We ran SG4 on orthorhombic TaNb2AsSb2 [Imm2, no. 44] and found that its E_f is -0.33 eV/atom.

We ran PBEsol on trigonal W2MoSnC4 [P3m1, no. 156] (remark: without LO-TO splitting) and found that its highest Γ-point phonon frequency is 747 cm-1.

We ran r²SCAN on monoclinic AgAuTe2 [C2/m, no. 12] and found that its DOS within ~0.2 eV of EF is 0.228 states/eV per atom and its ⟨vF⟩ is 5.340 10⁵ m/s.

We ran GW (G0W0 from r2SCAN) on orthorhombic PbHg4Se5 [Imm2, no. 44] and found that its calculated smallest valence-to-conduction band gap at the same k-point is 1.114 eV.